Calculated properties

Task: estimate the r²SCAN result for Ca2Cu4Ga5 [Immm].
Answer: unscreened free-carrier plasma energy ħω_p 4.38 eV, minimum unscreened plasma energy over polarizations 3.22 eV, energy of the lowest plasmon mode 13.11 eV, plasmonic FOM (−Re ε/Im ε) at 633 nm 0.33, solar absorptivity of the opaque material 37 % and fraction of daylight transmitted by a 10-nm-thick film 26 %

Q: What does r²SCAN give for Mg3Rh2Cu [Cmmm]?
A: The unscreened free-carrier plasma energy ħω_p is 4.93 eV, the minimum unscreened plasma energy over polarizations is 3.99 eV, the energy of the lowest plasmon mode is 14.87 eV, the plasmonic FOM (−Re ε/Im ε) at 633 nm is 0.49, the solar absorptivity of the opaque material is 36 % and the fraction of daylight transmitted by a 10-nm-thick film is 28 %.

Task: estimate the r²SCAN result for Pd3Cu [Imm2].
Answer: unscreened free-carrier plasma energy ħω_p 5.35 eV, minimum unscreened plasma energy over polarizations 5.03 eV, energy of the lowest plasmon mode 7.65 eV, plasmonic FOM (−Re ε/Im ε) at 633 nm 0.43, solar absorptivity of the opaque material 31 % and fraction of daylight transmitted by a 10-nm-thick film 22 %

Task: estimate the r²SCAN result for Nb2V3Si [R-3m].
Answer: unscreened free-carrier plasma energy ħω_p 3.80 eV, minimum unscreened plasma energy over polarizations 3.73 eV, energy of the lowest plasmon mode 20.67 eV, solar absorptivity of the opaque material 37 %, fraction of daylight transmitted by a 10-nm-thick film 15 % and spectral width of the indefinite-permittivity range 0.00 eV